DFT results

scalar-relativistic r2SCAN gives a neutral K atom interacting with a neutral Rb atom in vacuum (spin-polarized (unrestricted), lowest state found) a ⟨S^2⟩ at 0.6 Å separation of 0.00, a ⟨S^2⟩ at 0.7 Å separation of 0.00, a ⟨S^2⟩ at 0.8 Å separation of 0.00, a ⟨S^2⟩ at 0.9 Å separation of 0.00, a ⟨S^2⟩ at 1 Å separation of 6.00 and a ⟨S^2⟩ at 1.1 Å separation of 6.00.
scalar-relativistic r2SCAN predicts that a neutral Ru atom interacting with a neutral Bi atom in vacuum (spin-polarized (unrestricted), lowest state found) has a ⟨S^2⟩ at 0.9 Å separation of 3.76, a ⟨S^2⟩ at 1 Å separation of 3.76, a ⟨S^2⟩ at 1.1 Å separation of 3.76, a ⟨S^2⟩ at 1.2 Å separation of 3.76, a ⟨S^2⟩ at 1.3 Å separation of 3.76 and a ⟨S^2⟩ at 1.4 Å separation of 0.76.
scalar-relativistic r2SCAN gives a neutral H atom interacting with a neutral W atom in vacuum (spin-polarized (unrestricted), lowest state found) a ⟨S^2⟩ at 0.07 Å separation of 8.78, a ⟨S^2⟩ at 0.1 Å separation of 8.79, a ⟨S^2⟩ at 0.125 Å separation of 8.78, a ⟨S^2⟩ at 0.15 Å separation of 8.78, a ⟨S^2⟩ at 0.2 Å separation of 8.78 and a ⟨S^2⟩ at 0.25 Å separation of 8.78.
scalar-relativistic r2SCAN predicts that a neutral C atom interacting with a neutral Cs atom in vacuum (spin-polarized (unrestricted), lowest state found) has a ⟨S^2⟩ at 1.6 Å separation of 0.76, a ⟨S^2⟩ at 1.8 Å separation of 0.76, a ⟨S^2⟩ at 2 Å separation of 3.76 and a ⟨S^2⟩ at 2.2 Å separation of 3.76.